Calculated properties

Q: What does r²SCAN+rVV10 give for the etch step *AlCl2 + HCl(g) → *AlCl2-Cl + H (on 1 O) (HCl splitting its H-Cl bond; once the site has reacted with 2 HCl) on clean a-Al2O3 surface (at a site with one Al that starts bonded to O at 1.84, O at 1.87, O at 1.90, Cl at 2.12 and Cl at 2.39 Å, 1.11 nm² cell) (remark: one patch of a glass that a learned potential made)?
A: The E_HOMO (slab, before reaction, vs. vacuum) is -7.62 eV, the energy of the lowest unoccupied state of the initial slab, referenced to vacuum is -3.87 eV and the Δμ_z per cell (TS − initial surface, z pointing out of the surface) is -0.18 e Å.

Q: What does r²SCAN+rVV10 give for the reaction In-O-H* + InMe3 → In-O-InMe2* + CH4 (next cycle's ligand exchange; following O-H* + InMe3 → O-InMe2* + CH4 and then O-InMe2* + H2O → O-InMe(OH)* + CH4 and then O-InMe(OH)* + H2O → O-In(OH)2* + CH4; the grafted In is bonded to one O and one OH of the surface) on α-cristobalite SiO2(101) with 4.9 single silanols per nm² (1.63 nm² cell) (remark: other bonds change too; the reference surface relaxed to a lower form; the starting fragment isn't quite the equation's)?
A: The E_HOMO − E_vac of the slab after the reaction step with any gaseous product removed is -6.54 eV, the slab LUMO energy relative to vacuum after the reaction step (any gaseous product removed) is -2.55 eV and the μ_after − μ_before for the surface in this step (per cell, outward component, without any gaseous product) is 0.21 e Å.

Task: estimate the r²SCAN+rVV10 result for the reaction O-H* + GeCl4 → O-GeCl3* + HCl (first ligand exchange) on hydroxylated m-HfO2(-111) (2.3 terminal OH nm⁻², 2.3 bridging OH nm⁻²) (1.31 nm² cell).
Answer: pre-reaction HOMO level of the slab relative to E_vac -7.02 eV and E_LUMO of the slab vs. vacuum (before the step) -2.18 eV

Task: estimate the r²SCAN+rVV10 result for the etch step (*Ge)2(*GeH)Ge(OH) + HF(g) + HF(g) → (*Ge)2(*GeH)GeF + HF(g) + H2O(g) (HF replacing OH, with a second HF as the proton's relay) on Ge(100)-(2×1), with one OH and one H on each dimer, and every OH on the same side of the row (at the Ge that starts bonded to O at 1.80, Ge at 2.44, Ge at 2.45 and Ge at 2.52 Å, whose 1.80 Å bond breaks, 1.28 nm² cell) (remark: its k-points omit Γ, so the gap may be too wide).
Answer: E_HOMO (slab, before reaction, vs. vacuum) -5.08 eV, energy of the lowest unoccupied state of the initial slab, referenced to vacuum -3.68 eV and E_HOMO − E_vac of the slab (after the step, any gaseous product desorbed) -5.33 eV

Task: estimate the r²SCAN+rVV10 result for the etch step (*N)TiF3 + HCl(g) → *NH + TiClF3(g) (HCl breaking the last Ti-N back bond; once the site has reacted with 2 HF; Ti in place of the reacting Si atom; the site also has a dative bond to *NH; the site also has a dative bond to *NH2) on β-Si3N4(0001) surface with 6.0 NH2 groups and 6.0 NH groups per nm² (1.50 nm² cell) (remark: the reference surface relaxed to a lower form).
Answer: E_HOMO (slab, before reaction, vs. vacuum) -4.82 eV, energy of the lowest unoccupied state of the initial slab, referenced to vacuum -2.28 eV and Δμ_z per cell (TS − initial surface, z pointing out of the surface) 0.12 e Å

Task: estimate the r²SCAN+rVV10 result for the reaction N-AlCl2* + NH3 + NH3 → N-AlCl(NH2)* + NH3·HCl (co-reactant's ligand exchange; following N-H* + AlCl3 → N-AlCl2* + HCl; the grafted Al is bonded to one N and two NH2 of the surface) on AlN(10-10) with every surface Al capped by one NH2 and every surface N by one H (0.93 nm² cell).
Answer: pre-reaction HOMO level of the slab relative to E_vac -6.15 eV and E_LUMO of the slab vs. vacuum (before the step) -2.15 eV

Q: What does r²SCAN+rVV10 give for the etch step *InF + HF(g) → *InF-F + H (on 1 O) (HF splitting its H-F bond; once the site has reacted with 1 HF) on bare bixbyite In2O3(111) (1.78 nm² cell)?
A: The E_HOMO (slab, before reaction, vs. vacuum) is -6.40 eV, the energy of the lowest unoccupied state of the initial slab, referenced to vacuum is -5.01 eV and the out-of-plane dipole change per cell with the reaction products still adsorbed (relative to the surface before reaction, positive outwards) is -0.26 e Å.